Within r2SCAN with HSE06 band edges, Ge on As's site in CuAu-ordered GaAlAs2 in P-4m2 (an ordered alloy, in the growth that favours it most, with chemical potentials relative to the elements of 0 eV for Ge and -0.9 eV for As) (remark: not checked against measurements) is found to have a formation energy with Fermi level at valence band top (charge 0) of 1.23 eV, a formation energy with Fermi level at valence band top (charge -1) of 1.38 eV and a formation energy with Fermi level in mid gap of 0.46 eV.

A Ta interstitial defect (Ta_i) in monoclinic ordered Sc0.125Al0.875N in Cm, no. 8 (ordered compound, μi set to the pure elements) was studied in HSE06 (remark: a lower state may be missing; an unsure finite-size correction; a hybrid suits this metal reservoir poorly; not checked against measurements), where its formation energy with Fermi level at valence band top (charge +5) equals -4.16 eV.

Within r2SCAN+rVV10 with HSE06 band edges, La at the Bi position (La_Bi) in monoclinic BiSbTe3 in P2/m, no. 10 (ordered phase of the alloy, optimal growth conditions for incorporation, chemical potentials of -4.46 eV (La) and -0.34 eV (Bi) relative to their elemental references) (remark: an unsure finite-size correction; not checked against measurements) is found to have a formation energy with Fermi level at valence band top (charge 0) of 0.71 eV and a formation energy with Fermi level in mid gap of 0.71 eV.

Within r2SCAN with HSE06 band edges, Ba on Si's site in diamond cubic Si in Fd-3m (in the growth that favours it most, with chemical potentials relative to the elements of -1.35 eV for Ba and 0 eV for Si) (remark: not converged with the cell's size; not checked against measurements) is found to have a formation energy with Fermi level at valence band top (charge +1) of 4.35 eV, a formation energy with Fermi level at valence band top (charge 0) of 4.89 eV, a formation energy with Fermi level at valence band top (charge -1) of 5.73 eV, a formation energy with Fermi level at valence band top (charge -2) of 6.94 eV and a formation energy with Fermi level in mid gap of 4.89 eV.